Calculated properties

## Pb3SSeTe (Cm)
DFT-PBE results
mean radius of the first coordination shell around the lead site: 3.071 angstrom

## Pb<sub>3</sub>SiS (P3m1), at a pressure of 2 GPa
DFT-PBEsol results
remark: doubtful
mean radius of the first coordination shell around the lead site: 3.265 angstrom

## Pb4 S1 Se1 Te2 (#6)
rVV10 results
mean radius of the first coordination shell around the lead site: 3.056 angstrom

## Pb<sub>8</sub>S<sub>2</sub>Se<sub>5</sub>Te (Pm)
rev-vdW-DF2 results
mean radius of the first coordination shell around the lead site: 3.041 angstrom

## Pb<sub>4</sub>SSe<sub>2</sub>Te (Pm)
rev-vdW-DF2 results
mean radius of the first coordination shell around the lead site: 3.012 angstrom